Calculated properties

CdF$_{6}$SnV (P$\bar{3}$1c); r2SCAN+U; mean spins with what they induce (V) 3 μB
OsBr5 (P-1); r2SCAN+rVV10; mean spins with what they induce (Os) 3 μB
BaCr$_{2}$LaO$_{8}$ (C2); DFT-r2SCAN; mean spins with what they induce (Cr) 0.50 μB
manganotantalite (MnO$_{6}$Ta$_{2}$); r2SCAN+U; mean spins with what they induce (Mn) 5 μB
NiPS$_{3}$ (R$\bar{3}$); DFT-r2SCAN; mean spins with what they induce (Ni) 1.89 μB
ErNi4Au (F-43m); DFT-r2SCAN; mean spins with what they induce (Ni) 0.33 μB
NiSb2O4 (P42/mbc); r2SCAN+U; mean spins with what they induce (Ni) 2 μB
Fe$_{2}$Si$_{2}$Tm (I4/mmm); DFT-r2SCAN; mean spins with what they induce (Fe) 2.48 μB
EuZn2Si2 (I4/mmm); r2SCAN+U; mean spins with what they induce (Eu) 7 μB
MnZn$_{6}$ (Fm$\bar{3}$m); DFT-r2SCAN; mean spins with what they induce (Mn) 2.45 μB
NiOSZn (P6$_{3}$mc); DFT-r2SCAN; mean spins with what they induce (Ni) 2 μB
LaCoAsO6 (C2); r2SCAN+U; mean spins with what they induce (Co) 1 μB
Mg$_{14}$NiO$_{16}$Sr (Pmmm); DFT-r2SCAN; mean spins with what they induce (Ni) 1.93 μB
AgTiWO6 (C2/c); DFT-r2SCAN; mean spins with what they induce (Ag) 0.83 μB
Ca$_{3}$Co$_{4}$Ga$_{4}$ (I$\bar{4}$3m); DFT-r2SCAN (remark: With all its spins parallel, the crystal lies 57 meV per spin above this order in r2SCAN, which is far more than in the model. So its spins don't follow the model, and none of these values can be relied on); mean spins with what they induce (Co) 1.13 μB
LaMnInS3 (Pnma); DFT-r2SCAN; mean spins with what they induce (Mn) 4.89 μB
Ni(BF4)F (C2/c); r2SCAN+U; mean spins with what they induce (Ni) 2 μB
ScMn4Si2 (P42/mnm); DFT-r2SCAN; mean spins with what they induce (Mn) 2.99 μB
CuGdS$_{2}$ (P2$_{1}$/c); DFT-r2SCAN; mean spins with what they induce (Gd) 7 μB
RhSiV (Pnma); DFT-r2SCAN; mean spins with what they induce (V) 2.01 μB
EuCuAs (P63/mmc); r2SCAN+U; mean spins with what they induce (Eu) 7 μB
Tl2TcI2Cl4 (C2/m); r2SCAN+rVV10; mean spins with what they induce (Tc) 3 μB
C$_{2}$CrU (Pnma); DFT-r2SCAN (remark: With all its spins parallel, the crystal lies 56 meV per spin above this order in r2SCAN, which is far less than in the model. So its spins don't follow the model, and none of these values can be relied on); mean spins with what they induce (Cr) 1.14 μB
EuRu2Ge2 (I4/mmm); r2SCAN+U; mean spins with what they induce (Eu) 7.08 μB